## Cs2O6SbTa in Imma
r2SCAN meta-GGA results
atomic volume: 15.9 A^3/atom

## Ag3CsS2 in C2/m
r2SCAN+rVV10 results
density: 6.08 g/cm^3
signed distance to the hull of all other phases (positive above): -16 meV per atom
cohesive energy Ec: 3.25 eV/atom